DFT results

Task: estimate the r2SCAN+U result for CrMgAgF6 (space group No. 163) (300 K).
Answer: lattice thermal conductivity 2.2 W/m·K, lattice thermal conductivity κ_l in the absence of isotopic disorder 2.2 W/m·K, lattice thermal conductivity of a polycrystal with 100 nm grains 1.9 W/m·K, lattice component of thermal diffusivity 0.85 mm²/s, isochoric heat capacity per unit volume 2.54 MJ/(m³ K) and heat-capacity-weighted relative anharmonic linewidth (% of phonon frequency) 2.8

Task: estimate the r2SCAN+rVV10 result for CuCsS (space group No. 63) (300 K).
Answer: lattice thermal conductivity 1.1 W/m·K, lattice thermal conductivity κ_l in the absence of isotopic disorder 1.1 W/m·K, lattice thermal conductivity of a polycrystal with 100 nm grains 0.87 W/m·K, lattice component of thermal diffusivity 0.90 mm²/s, isochoric heat capacity per unit volume 1.20 MJ/(m³ K) and heat-capacity-weighted relative anharmonic linewidth (% of phonon frequency) 4.9

Task: estimate the r2SCAN result for PdCaBa3O6 (space group No. 167) (600 K).
Answer: lattice thermal conductivity along the a axis 2.2 W/m·K, b-axis lattice thermal conductivity 2.2 W/m·K and κ_ph ∥ c 3.6 W/m·K

Q: What does r2SCAN+U give for FeMg3Si2O8 (space group No. 26) (300 K)?
A: The lattice thermal conductivity along the a axis is 8.9 W/m·K, the b-axis lattice thermal conductivity is 9.2 W/m·K and the κ_ph ∥ c is 4.9 W/m·K.

Task: estimate the r2SCAN result for Fe2Nd2O3Se2 (space group No. 139) (600 K).
Answer: lattice thermal conductivity 2.0 W/m·K, lattice thermal conductivity κ_l in the absence of isotopic disorder 2.0 W/m·K, lattice thermal conductivity of a polycrystal with 100 nm grains 1.8 W/m·K, lattice component of thermal diffusivity 0.83 mm²/s, isochoric heat capacity per unit volume 2.38 MJ/(m³ K) and heat-capacity-weighted relative anharmonic linewidth (% of phonon frequency) 6.6

Task: estimate the r2SCAN+U result for RuFeO4 (space group No. 109) (300 K).
Answer: lattice thermal conductivity along the a axis 14 W/m·K, b-axis lattice thermal conductivity 14 W/m·K and κ_ph ∥ c 16 W/m·K

Q: What does r2SCAN give for RhErSr3O6 (space group No. 167) (300 K)?
A: The lattice thermal conductivity is 5.5 W/m·K, the lattice thermal conductivity κ_l in the absence of isotopic disorder is 5.5 W/m·K, the lattice thermal conductivity of a polycrystal with 100 nm grains is 3.9 W/m·K, the lattice component of thermal diffusivity is 2.3 mm²/s, the isochoric heat capacity per unit volume is 2.44 MJ/(m³ K) and the heat-capacity-weighted relative anharmonic linewidth (% of phonon frequency) is 1.7.

Task: estimate the r2SCAN+rVV10 result for InAgGeTe4 (space group No. 82) (600 K).
Answer: lattice thermal conductivity along the a axis 1.1 W/m·K, b-axis lattice thermal conductivity 1.1 W/m·K and κ_ph ∥ c 0.93 W/m·K

Task: estimate the r2SCAN+rVV10 result for SnCaSr2Se4 (space group No. 10) (600 K).
Answer: lattice thermal conductivity 1.2 W/m·K, lattice thermal conductivity κ_l in the absence of isotopic disorder 1.2 W/m·K, lattice thermal conductivity of a polycrystal with 100 nm grains 1.1 W/m·K, lattice component of thermal diffusivity 0.86 mm²/s, isochoric heat capacity per unit volume 1.44 MJ/(m³ K) and heat-capacity-weighted relative anharmonic linewidth (% of phonon frequency) 7.3

Task: estimate the r2SCAN result for Zn3Rb2S4 (space group No. 72) (300 K).
Answer: lattice thermal conductivity along the a axis 1.8 W/m·K, b-axis lattice thermal conductivity 1.6 W/m·K and κ_ph ∥ c 1.1 W/m·K

Task: estimate the r2SCAN+rVV10 result for Ge3AsP2 (space group No. 12) (300 K).
Answer: lattice thermal conductivity along the a axis 6.9 W/m·K, b-axis lattice thermal conductivity 39 W/m·K and κ_ph ∥ c 9.7 W/m·K

Task: estimate the r2SCAN result for Zn2Cu2Ca3As4 (space group No. 164) (300 K).
Answer: lattice thermal conductivity along the a axis 4.9 W/m·K, b-axis lattice thermal conductivity 4.9 W/m·K and κ_ph ∥ c 2.1 W/m·K